Simulation summary

crystal & case & functional & remark & result \\
\hline
Si(100)-(2×1), with one H on each dimer atom & etch step (*O)2(*SiH)SiF + HF(g) + H2O(g) → (*O)2SiF2 + *SiH2 + H2O(g) (HF breaking the Si-Si dimer bond, with H2O as the proton's relay; O inserted in two of its back bonds), 1.18 nm² cell & transition-state theory on r2SCAN+rVV10 & this method missed its lab check on barriers & log10 of the rate constant of crossing the barrier in s⁻¹ (from the adsorbed state, 25 °C) -8.8; log10 of the rate constant of crossing the barrier in s⁻¹ (from the adsorbed state, 250 °C) -0.5; log10 of the rate constant of crossing the barrier in s⁻¹ (from the adsorbed state, 600 °C) 3.8 \\
(2×1) phase of Cl-covered Si(001) & reaction Ge (second layer) + Si (top layer) → Ge (top layer) + Si (second layer) (direct exchange between the top two layers; the two bonded atoms swap places directly, with no adatom or vacancy to help), slab model with a 2.36 nm² lateral cell & transition-state theory on RPBE//r2SCAN+rVV10 & not checked against measurements & log10 of the rate constant of crossing the barrier in s⁻¹ (400 °C) -10.7; log10 of the rate constant of crossing the barrier in s⁻¹ (600 °C) -5.2; log10 of the rate constant of crossing the barrier in s⁻¹ (800 °C) -1.7; log10 of the rate constant of crossing the barrier in s⁻¹ (1000 °C) 0.7 \\
Ru(0001) whose terrace holds 4.0 Cl atoms per nm² & etch step *RuOCl2 + *Cl → RuOCl3(g) (the Ru is an adatom, and takes Cl from the terrace), periodic surface cell, 1.01 nm² in area & transition-state theory on rev-vdW-DF2//r2SCAN+rVV10 & not checked against measurements; the products lie above the transition state; the saddle may be that of another motion & log10 of the rate constant of crossing the barrier in s⁻¹ (25 °C) 3.4; log10 of the rate constant of crossing the barrier in s⁻¹ (250 °C) 7.3; log10 of the rate constant of crossing the barrier in s⁻¹ (600 °C) 9.4 \\
(2×1) phase of H-covered Ge(001) & reaction H* + H* → H2(g) (recombinative desorption) at the two atoms of one dimer (Ge-H and Ge-H), slab model with a 2.56 nm² lateral cell & transition-state theory on HSE06-D3(BJ)//r2SCAN+rVV10 with a ωB97M-V cluster correction & r2SCAN+rVV10 missed its lab check on barriers & log10 of the rate constant of crossing the barrier in s⁻¹ (300 °C) -7.7; log10 of the rate constant of crossing the barrier in s⁻¹ (400 °C) -4.5; log10 of the rate constant of crossing the barrier in s⁻¹ (500 °C) -2.1 \\
4H-SiC(000-1) with all other surface sites terminated by H & reaction SiH2Cl* + H* → SiH2* + HCl(g) (elimination from an adsorbed fragment; the group's Cl leaves with the other site's H, and its Si atom bonds to that site) at two neighbouring top atoms (C-SiH2Cl and C-H), simulation box cross-sectional area: 0.98 nm2 & transition-state theory on RPBE//r2SCAN+rVV10 & not checked against measurements & log10 of the rate constant of crossing the barrier in s⁻¹ (1100 °C) 3.4; log10 of the rate constant of crossing the barrier in s⁻¹ (1350 °C) 4.9; log10 of the rate constant of crossing the barrier in s⁻¹ (1600 °C) 6.0 \\
adsorbate-free TiN(100) & reaction BH3 → BH2* + H* (dissociative adsorption), slab model with a 1.16 nm² lateral cell & transition-state theory on r2SCAN+rVV10 & this method missed its lab check on barriers & log10 of the rate constant of crossing the barrier in s⁻¹ (from the adsorbed state, 100 °C) -5.6; log10 of the rate constant of crossing the barrier in s⁻¹ (from the adsorbed state, 200 °C) -1.4; log10 of the rate constant of crossing the barrier in s⁻¹ (from the adsorbed state, 300 °C) 1.3; log10 of the rate constant of crossing the barrier in s⁻¹ (from the adsorbed state, 400 °C) 3.2 \\
β-Si3N4(0001) surface with 6.0 NH2/nm² and 6.0 NH/nm² & reaction N-H* + GaEt3 → N-GaEt2* + C2H6 (first ligand exchange), slab model with a 1.50 nm² lateral cell & transition-state theory on rev-vdW-DF2//r2SCAN+rVV10 & r2SCAN+rVV10 missed its lab check on barriers & log10 of the rate constant of crossing the barrier in s⁻¹ (from the adsorbed state, 100 °C) -3.3; log10 of the rate constant of crossing the barrier in s⁻¹ (from the adsorbed state, 200 °C) 0.1; log10 of the rate constant of crossing the barrier in s⁻¹ (from the adsorbed state, 300 °C) 2.3; log10 of the rate constant of crossing the barrier in s⁻¹ (from the adsorbed state, 400 °C) 3.8 \\
clean Si(001)-2x1 & reaction Al (second layer) + Si (top layer) → Al (top layer) + Si (second layer) (direct exchange between the top two layers; the two bonded atoms swap places directly, with no adatom or vacancy to help), slab model with a 2.36 nm² lateral cell & transition-state theory on HSE06-D3(BJ)//r2SCAN+rVV10 & not checked against measurements; its electronic state is in doubt & log10 of the rate constant of crossing the barrier in s⁻¹ (400 °C) 1.4; log10 of the rate constant of crossing the barrier in s⁻¹ (600 °C) 4.3; log10 of the rate constant of crossing the barrier in s⁻¹ (800 °C) 6.0; log10 of the rate constant of crossing the barrier in s⁻¹ (1000 °C) 7.2 \\
InP(100)-(2×2), ending in P dimers with one H each & etch step *In + *PH + HF(g) + NH3(g) → *In-F + *PH-H + NH3(g) (HF splitting its H-F bond over In and PH, with NH3 as the proton's relay), periodic surface cell, 1.39 nm² in area & transition-state theory on RPBE//r2SCAN+rVV10 & not checked against measurements & log10 of the rate constant of crossing the barrier in s⁻¹ (from the adsorbed state, 25 °C) -0.7; log10 of the rate constant of crossing the barrier in s⁻¹ (from the adsorbed state, 250 °C) 4.9; log10 of the rate constant of crossing the barrier in s⁻¹ (from the adsorbed state, 600 °C) 7.9 \\
hydroxylated wurtzite ZnO(0001), with 5.6 bridging OH per nm² & etch step *Zn + *OH + HF(g) → *Zn-F + H2O(g) (HF turning OH into H2O), 1.08 nm² cell & transition-state theory on ωB97M-V//r2SCAN+rVV10 & not checked against measurements; a higher saddle may lie on the way; the polar slab has an unscreened field; the products lie above the transition state; the saddle covers only a later part of the step & log10 of the rate constant of crossing the barrier in s⁻¹ (from the start of the path, 25 °C) 10.4; log10 of the rate constant of crossing the barrier in s⁻¹ (from the start of the path, 250 °C) 11.5; log10 of the rate constant of crossing the barrier in s⁻¹ (from the start of the path, 600 °C) 12.1 \\
W(110) with 8.0 F per nm² on its terrace & etch step *WF4 + *F → WF5(g) (the W is an adatom, and takes F from the terrace), 1.13 nm² cell & transition-state theory on rev-vdW-DF2//r2SCAN+rVV10 & not checked against measurements; a higher saddle may lie on the way; the products lie above the transition state & log10 of the rate constant of crossing the barrier in s⁻¹ (25 °C) -1.4; log10 of the rate constant of crossing the barrier in s⁻¹ (250 °C) 4.5; log10 of the rate constant of crossing the barrier in s⁻¹ (600 °C) 7.7 \\
biaxially strained Cl-covered Si(001)-(2×1), ε = −1.5% & reaction Sn (second layer) + Si (top layer) → Sn (top layer) + Si (second layer) (direct exchange between the top two layers; the two bonded atoms swap places directly, with no adatom or vacancy to help), slab model with a 2.29 nm² lateral cell & transition-state theory on HSE06-D3(BJ)//r2SCAN+rVV10 & not checked against measurements & log10 of the rate constant of crossing the barrier in s⁻¹ (400 °C) -8.7; log10 of the rate constant of crossing the barrier in s⁻¹ (600 °C) -3.4; log10 of the rate constant of crossing the barrier in s⁻¹ (800 °C) -0.1; log10 of the rate constant of crossing the barrier in s⁻¹ (1000 °C) 2.2 \\
hydroxylated rutile SnO2(110) with 4.7 terminal OH and 4.7 μ-OH per nm² & reaction O-H* + ZnCl2 → O-ZnCl* + HCl (first ligand exchange), slab model with a 1.29 nm² lateral cell & transition-state theory on HSE06-D3(BJ)//r2SCAN+rVV10 & r2SCAN+rVV10 missed its lab check on barriers; a higher saddle may lie on the way; sensitive to the slab's thickness; the products lie above the transition state & log10 of the rate constant of crossing the barrier in s⁻¹ (from the adsorbed state, 100 °C) -2.9; log10 of the rate constant of crossing the barrier in s⁻¹ (from the adsorbed state, 200 °C) 0.3; log10 of the rate constant of crossing the barrier in s⁻¹ (from the adsorbed state, 300 °C) 2.4; log10 of the rate constant of crossing the barrier in s⁻¹ (from the adsorbed state, 400 °C) 3.9 \\
amorphous SiO2 with 4.1 OH groups per square nanometer & reaction O-SiCl3* + H2O → O-SiCl2(OH)* + HCl (co-reactant's ligand exchange; following O-H* + SiCl4 → O-SiCl3* + HCl; the grafted Si is bonded to one O of the surface), slab model with a 1.45 nm² lateral cell & transition-state theory on ωB97M-V//r2SCAN+rVV10 with a CCSD(T) cluster correction & r2SCAN+rVV10 missed its lab check on barriers; a higher saddle may lie on the way; one patch of a glass that a learned potential made & log10 of the rate constant of crossing the barrier in s⁻¹ (from the adsorbed state, 300 °C) 2.8; log10 of the rate constant of crossing the barrier in s⁻¹ (from the adsorbed state, 400 °C) 3.9 \\
clean AlN(10-10) & reaction Mg (adatom) + Al (top layer) → Mg (top layer) + Al (adatom) (an adatom's exchange into the top layer), 1.23 nm² cell & transition-state theory on rev-vdW-DF2//r2SCAN+rVV10 & not checked against measurements & log10 of the rate constant of crossing the barrier in s⁻¹ (from an intermediate, 1100 °C) 7.2; log10 of the rate constant of crossing the barrier in s⁻¹ (from an intermediate, 1350 °C) 8.1; log10 of the rate constant of crossing the barrier in s⁻¹ (from an intermediate, 1600 °C) 8.8 \\
Mo(110) with 8.0 F per nm² on its terrace & etch step *MoOF2 + *F → MoOF3(g) (the Mo is an adatom, and takes F from the terrace), 1.12 nm² cell & transition-state theory on rev-vdW-DF2//r2SCAN+rVV10 & not checked against measurements; a structure isn't fully relaxed; the products lie above the transition state & log10 of the rate constant of crossing the barrier in s⁻¹ (from the start of the path, 25 °C) 4.4; log10 of the rate constant of crossing the barrier in s⁻¹ (from the start of the path, 250 °C) 8.0; log10 of the rate constant of crossing the barrier in s⁻¹ (from the start of the path, 600 °C) 9.9 \\
hydroxylated monoclinic ZrO2(-111) surface with a bridging OH density of 4.5 nm⁻² & reaction O-H* + O-HfCl3* → (O)2HfCl2* + HCl (later ligand exchange; following O-H* + HfCl4 → O-HfCl3* + HCl; the grafted Hf is bonded to two O and one OH of the surface), slab model with a 1.33 nm² lateral cell & transition-state theory on ωB97M-V//r2SCAN+rVV10 & r2SCAN+rVV10 missed its lab check on barriers; the products lie above the transition state; the saddle may be that of another motion & log10 of the rate constant of crossing the barrier in s⁻¹ (100 °C) -8.1; log10 of the rate constant of crossing the barrier in s⁻¹ (200 °C) -3.5; log10 of the rate constant of crossing the barrier in s⁻¹ (300 °C) -0.5; log10 of the rate constant of crossing the barrier in s⁻¹ (400 °C) 1.6 \\
clean Si(001)-2x1 with its in-plane lattice constant changed by −3.0% & reaction N (adatom) + Si (top layer) → N (top layer) + Si (adatom) (an adatom's exchange into the top layer), slab model with a 2.22 nm² lateral cell & transition-state theory on rev-vdW-DF2//r2SCAN+rVV10 & not checked against measurements & log10 of the rate constant of crossing the barrier in s⁻¹ (400 °C) 7.1; log10 of the rate constant of crossing the barrier in s⁻¹ (600 °C) 8.4; log10 of the rate constant of crossing the barrier in s⁻¹ (800 °C) 9.3; log10 of the rate constant of crossing the barrier in s⁻¹ (1000 °C) 9.9 \\
Ir(111) whose terrace holds 1.0 F atoms per nm² & etch step *IrF + *F → IrF2(g) (the Ir is an adatom, and takes F from the terrace), periodic surface cell, 1.02 nm² in area & transition-state theory on rev-vdW-DF2//r2SCAN+rVV10 & not checked against measurements; a structure isn't fully relaxed; the products lie above the transition state & log10 of the rate constant of crossing the barrier in s⁻¹ (25 °C) 4.4; log10 of the rate constant of crossing the barrier in s⁻¹ (250 °C) 7.9; log10 of the rate constant of crossing the barrier in s⁻¹ (600 °C) 9.8 \\
a-InGaZnO4 slab with a surface OH concentration of 6.9 per nm² & reaction O-H* + SiCl4 → O-SiCl3* + HCl (first ligand exchange), simulation box cross-sectional area: 1.16 nm2 & transition-state theory on r2SCAN+rVV10 & this method missed its lab check on barriers; a higher saddle may lie on the way; one patch of a glass that a learned potential made & log10 of the rate constant of crossing the barrier in s⁻¹ (from the adsorbed state, 100 °C) 5.5; log10 of the rate constant of crossing the barrier in s⁻¹ (from the adsorbed state, 200 °C) 7.3; log10 of the rate constant of crossing the barrier in s⁻¹ (from the adsorbed state, 300 °C) 8.4; log10 of the rate constant of crossing the barrier in s⁻¹ (from the adsorbed state, 400 °C) 9.2 \\
hydroxylated monoclinic HfO2(-111), with 2.3 terminal OH and 2.3 bridging OH per nm² & reaction O-H* + (O)2Hf(C5H5)(NMe2)* → (O)3Hf(C5H5)* + HNMe2 (later ligand exchange; following O-H* + HfCp(NMe2)3 → O-Hf(C5H5)(NMe2)2* + HNMe2 and then O-H* + O-Hf(C5H5)(NMe2)2* → (O)2Hf(C5H5)(NMe2)* + HNMe2; the grafted Hf is bonded to three O of the surface), 1.31 nm² cell & transition-state theory on HSE06-D3(BJ)//r2SCAN+rVV10 & r2SCAN+rVV10 missed its lab check on barriers; the products lie above the transition state & log10 of the rate constant of crossing the barrier in s⁻¹ (100 °C) -4.8; log10 of the rate constant of crossing the barrier in s⁻¹ (200 °C) -1.0; log10 of the rate constant of crossing the barrier in s⁻¹ (300 °C) 1.5; log10 of the rate constant of crossing the barrier in s⁻¹ (400 °C) 3.2 \\
InP(110) clean surface & reaction Bi (adatom) + P (top layer) → Bi (top layer) + P (adatom) (an adatom's exchange into the top layer), slab model with a 1.47 nm² lateral cell & transition-state theory on rev-vdW-DF2//r2SCAN+rVV10 & not checked against measurements; a lower path may exist & log10 of the rate constant of crossing the barrier in s⁻¹ (400 °C) 3.0; log10 of the rate constant of crossing the barrier in s⁻¹ (550 °C) 4.7; log10 of the rate constant of crossing the barrier in s⁻¹ (700 °C) 5.9 \\
AlN(10-10), with one NH2 on each top Al and one H on each top N & reaction N-AlMe(OiPr)* + N → N-AlMe(OCMe2)* + NH (hydrogen abstraction by a radical; following N-H* + AlMe2(OiPr) → N-AlMe(OiPr)* + CH4; the grafted Al is bonded to one N and one NH2 of the surface), 0.93 nm² cell & transition-state theory on rev-vdW-DF2//r2SCAN+rVV10 & not checked against measurements & log10 of the rate constant of crossing the barrier in s⁻¹ (from the adsorbed state, 100 °C) 11.1; log10 of the rate constant of crossing the barrier in s⁻¹ (from the adsorbed state, 200 °C) 11.4 \\
hydroxylated (0001) surface of α-Al2O3 with a bridging OH density of 15.3 nm⁻² & reaction O-H* + TiCl4 → O-TiCl3* + HCl (first ligand exchange), slab model with a 1.37 nm² lateral cell & transition-state theory on ωB97M-V//r2SCAN+rVV10 & r2SCAN+rVV10 missed its lab check on barriers; the products lie above the transition state & log10 of the rate constant of crossing the barrier in s⁻¹ (from an intermediate, 100 °C) 5.0; log10 of the rate constant of crossing the barrier in s⁻¹ (from an intermediate, 200 °C) 6.8; log10 of the rate constant of crossing the barrier in s⁻¹ (from an intermediate, 300 °C) 7.9; log10 of the rate constant of crossing the barrier in s⁻¹ (from an intermediate, 400 °C) 8.7 \\